Compound, Symmetry, System, measured, Method, Remark, Result
Co3NiSi2, "Amm2, no. 38", with the lattice vectors of Co3NiAl2, -, PBEsol, -, mean distance to the nearest neighbour 2.325 Å; mean distance from the Si site to its 14 nearest neighbours 2.598 Å
half-Heusler NiSbSc, -, -, -, PBEsol, -, Poisson's ratio (Hill average) 0.237; longitudinal speed of sound in a polycrystal 5.600 km/s; transverse speed of sound in a polycrystal 3.286 km/s; elastic Debye temperature 412.1 K
HfWS2Se2, P3m1, at 2 GPa, -, r2SCAN, -, density of states within about 0.4 eV of the Fermi level 0.135 states/eV per atom
Ca2GeO6Zr, "Amm2, no. 38", -, -, r²SCAN+rVV10, -, volume 12.7 Å³ per atom
marcasite-type FeSe2, Pnnm, +1% biaxial strain in the (010) plane, -, PBE, -, lowest optical phonon at the zone centre (negative if imaginary) 142.7 cm⁻¹
Ge2O6Sn, "C2, no. 5", -, -, PBEsol, -, density 4.525 g/cm³; mean distance to the nearest neighbour 1.775 Å; lattice constant a 9.100 Å; lattice constant b 4.943 Å; lattice constant c 5.874 Å; β of the conventional cell 90.12 °
Ge2NiSi2Ti, "C2, no. 5", external pressure of 5 GPa, -, PBEsol, -, lattice constant a 4.746 Å; lattice constant b 7.935 Å; lattice constant c 4.920 Å; density 6.277 g/cm³; mean distance to the nearest neighbour 2.543 Å; shortest distance from Ti to its first shell of neighbours 2.530 Å
rutile NbO2, -, -, formation enthalpy = -797 kJ/mol (rutile type), WC, doubtful: it includes the strain energy of another functional's geometry, energy of formation -2.74 eV per atom
C3Nb2Ta, "Immm, no. 71", (100) plane strained biaxially by -1.2%, -, PBE, -, longest distance from Nb to its first shell of neighbours 2.246 Å; strain normal to the (100) plane 0.777 %
L12 NbRu3, "Pm-3m, no. 221", external pressure of 5 GPa, -, PBE, -, density of states within about 0.2 eV of the Fermi level 1.058 states/eV per atom; mean Fermi velocity 5.121 10⁵ m/s
Ni2SeS, P-6m2, -, -, PBEsol, -, density of states within about 0.2 eV of the Fermi level 0.643 states/eV per atom; mean Fermi velocity 3.660 10⁵ m/s; shear modulus (Hill average) 13.89 GPa; Young's modulus (Hill average) 40.39 GPa; elastic constant C11 190.3 GPa; elastic constant C12 142.9 GPa
KLiTe, "P4/nmm, no. 129", (001) plane strained biaxially by -1.5%, -, GW (G₀W₀@PBE), -, calculated band gap 3.92 eV